Calculated properties

When Ir on Sn's site in rutile SnO2 in P42/mnm (charge +1, spin 1, about D2h symmetry, nucleus: Sn with 6 O at 2.06 to 2.08 Å, 5.87 Å from the atom with the most spin, mean of 4 alike) is calculated with PBEsol on HSE06 geometries (remark: the isotropic part lacks core polarization), the ¹¹⁹Sn isotropic hyperfine parameter is 2.60 MHz and the axial component b of the tin-119 hyperfine tensor (A∥ = A_iso + 2b) is -0.51 MHz.